Calculations on the (112̄0) surface of rhombohedral BiP (space group R3m, no. 160) (slab thickness = 12.2 Å) with PBEsol yield a surface energy σ of 0.54 J m⁻².

Calculations on the (112̄0) surface of trigonal LuCuNI (space group P3m1, no. 156) (slab thickness = 3.7 Å) with PBEsol yield a surface energy σ of 0.64 J m⁻².

With PBEsol, we obtain for the (010) surface of orthorhombic LiInSe₂ (slab thickness = 12.6 Å) a surface energy σ of 0.40 J m⁻².

Calculations on the (010) surface of monoclinic Pt₃Se₄Te₂ (space group C2/m, no. 12) (slab thickness = 3.9 Å) with r2SCAN+rVV10 (remark: doubtful: it includes the strain energy of another functional's geometry) yield a surface energy σ of 0.63 J m⁻².

With PET-OMat-S (machine-learned potential), we obtain for the (101) surface of tetragonal CaCo₂Ge₂ (space group I4/mmm, no. 139) (slab thickness = 3.7 Å) a surface energy σ of 1.26 J m⁻².

Calculations on the (001) surface of rutile-type ZrO₂ (space group P4₂/mnm, no. 136) (slab thickness = 4.8 Å) with SevenNet-l3i5 (machine-learned potential) yield a surface energy σ of 2.00 J m⁻². Experimentally, ZrO2 (monoclinic, P21/c) has a mean surface energy of 3.4 J/m² (surface enthalpy, anhydrous surface, averaged over facets, calorimetry on nanoparticles).

With RPBE, we obtain for the (100) surface of Mn2FeSn (space group Ama2) (4.2 Å film) (remark: doubtful: it includes the strain energy of another functional's geometry) a surface energy σ of 1.05 J m⁻².

Calculations on the (101) surface of theta-Al2Cu (space group I4/mcm) (9.5 Å film) with EAM (force field) yield a surface energy σ of 1.22 J m⁻².